Q: What does DFT (r2SCAN) give for V2Ag2C (0001) (P-3m1, trigonal)?
A: The work function is 4.1 eV.

Task: estimate the DFT (r2SCAN) result for the (041) surface of HfIrZn (Cmcm).
Answer: work function 3.6 eV

Task: estimate the DFT (r2SCAN) result for TiWFe4Al2 (102) (I41/amd, tetragonal) (without spin polarization).
Answer: work function 4.7 eV

Task: estimate the r2SCAN+rVV10 result for La4LuON4 (31-2) (C2/m, monoclinic).
Answer: work function 1.8 eV

Q: What does DFT (r2SCAN) give for LaZr2N3 (01-11) (P-3m1, trigonal)?
A: The work function is 2.3 eV.

Task: estimate the DFT (r2SCAN) result for Mg2PtGa (10-11) (P63/mmc, hexagonal).
Answer: work function 3.4 eV

Task: estimate the DFT (r2SCAN) result for the (221) surface of Pd2ZnAl (Fm-3m).
Answer: work function 4.5 eV

Task: estimate the DFT (r2SCAN) result for the (10-11) surface of YZr2 (P6/mmm).
Answer: work function 3.5 eV

Q: What does r2SCAN+rVV10 give for the (10-14) surface of corundum-type V2O3 (R-3c)?
A: The work function is 4.4 eV.
Experiment gives V2O3 (R-3c) a work function of 4.9 eV (average for clean surface).

Q: What does DFT (r2SCAN) give for Cr3Nb9S16 (001) (P21, monoclinic)?
A: The work function is 4.7 eV.

Q: What does DFT (r2SCAN) give for Pt14CuGe (100) (P-1, triclinic)?
A: The work function is 5.3 eV.

Q: What does DFT (r2SCAN) give for CaPrGe3 (101) (Cmcm, orthorhombic)?
A: The work function is 3.5 eV.

Q: What does DFT (r2SCAN) give for the (0001) surface of Zr5Cd4PbB8 (P-6m2)?
A: The work function is 3.8 eV.

Q: What does DFT (r2SCAN) give for the (101) surface of ZrZnGe (Pnma)?
A: The work function is 4.7 eV.

Task: estimate the r2SCAN+rVV10 result for the (010) surface of BaSc4OsIrIn (Cmcm).
Answer: work function 2.2 eV

Task: estimate the DFT (r2SCAN) result for the (10-13) surface of FeMoN2 (P63/mmc).
Answer: work function 4.0 eV